First-principles data

Sn2Zn3Pt3 in #25 (-2% biaxial strain in the (010) plane) was studied in PBEsol (remark: doubtful), where its energy relative to the unstrained structure equals 7.229 meV per atom.
Within GFN1-xTB (tight binding), NbSi7C8 in P3m1 (-1.5% biaxial strain in the (0001) plane) is found to have a density of states within about 0.4 eV of the Fermi energy of 0.191 states/eV per atom.
Within r2SCAN, YIn5N6 in #157 is found to have a volume of 16.0 A^3/atom.
Within PBE, Mo3Ni2P in Fd-3m is found to have a net spin moment of 0.00 μB/atom.
Within LDA, Ni2CoSi6 in #71 is found to have a calculated band gap of 0.00 eV.
L10 AgAu in #123 (+1% biaxial strain in the (100) plane, other dimensions held) was studied in PBE, where its density of states within about 0.2 eV of the Fermi energy equals 0.251 states/eV per atom, its mean Fermi velocity ⟨v_F⟩ equals 11.36 10⁵ m/s, its energy relative to the unstrained structure equals 2.729 meV per atom and its average of the two in-plane principal stresses (tension taken as positive) equals 2.430 GPa.
W2Mo2SeTe7 in P3m1 (-2% biaxial strain in the (0001) plane) was studied in rev-vdW-DF2, where its reciprocal of the direction-averaged inverse hole effective mass equals 0.732 m₀, its energy relative to the unstrained structure equals 10.47 meV per atom and its average of the two in-plane principal stresses (tension taken as positive) equals -3.444 GPa.
PbSnBa2O6 in #123 was studied in r2SCAN, where its volume equals 14.9 A^3/atom.